DFT results

compound	space group	case	theory	remark	substitutional energy [eV]
MgLaPd4In2	R-3m	Li substituting for Mg, 1 in 4	PBEsol	-	0.32
skutterudite Ru₄SrSb₁₂	-	Ge replacing Sb, 1 in 24	SCAN+rVV10	doubtful: it includes the strain energy of another functional's geometry	0.77
I	C2	Te substituting for I (site 3 of 4), 1 in 24	TM	doubtful: it includes the strain energy of another functional's geometry	0.72
YBaF₅	C2/c	Eu replacing Y, 1 in 4	HSE06	doubtful: it includes the strain energy of another functional's geometry	1.76